Calculated properties

With r2SCAN meta-GGA, we obtain for the (110) surface of RaO (Fm-3m) (22.1 Å film) an ionization potential (IP) of 2.5 eV.